{"formula": "calcium molybdenum oxide CaMo2O4", "sg": "Fd-3m", "xc": "r2SCAN+U", "bulk modulus K [GPa]": 148}